Task: estimate the DFT-r2SCAN result for CoPt7 (Fm-3m).
Answer: density 19.78 g/cm³, energy above competing phases 3 meV/atom, cohesive energy 5.64 eV/atom and states at Fermi level 0.94 per eV per atom

Task: estimate the r²SCAN+rVV10 result for Cd2ZnS3 (Cc).
Answer: bulk modulus 68 GPa

Task: estimate the DFT-r2SCAN result for a neutral barium-site vacancy (VBa) in RbBaPO4 (Pnma) (Ba-rich).
Answer: formation energy 10.57 eV

Task: estimate the DFT-r2SCAN result for a Ce3Rh4(4-3-11) slab (R-3).
Answer: surface energy 1.18 J/m2